Simulation summary

crystal	symmetry	case	method	remark	highest zone-center phonon [cm⁻¹]
C2F6S	P21/m, monoclinic	at 4 GPa	rVV10	without LO-TO splitting	1792
BaO4SnSr	Cmcm, orthorhombic	-	SevenNet-0 (machine-learned potential)	without LO-TO splitting	704
CaCu2Ge2Sc	P-3m1, trigonal	-	DFT (PBEsol)	without LO-TO splitting	251
D019 Fe3Ga	P63/mmc, hexagonal	+1.6% uniaxial strain along [0001]	HSE06 hybrid DFT	doubtful; without LO-TO splitting	285
Ca2S3Y	P-3m1, trigonal	+3% uniaxial strain along [0001]	HSE06 hybrid DFT	without LO-TO splitting	305
Bi2SnZn	I-42d, tetragonal	-	PET-OMat-S (machine-learned potential)	without LO-TO splitting	160
CsRbAu2O4	Amm2	at 3 GPa	DFT (PBEsol)	without LO-TO splitting	617
Cl4Sn	C2/c, monoclinic	at 3 GPa	PET-MAD-S 1.6+D3(BJ) (machine-learned potential)	without LO-TO splitting	409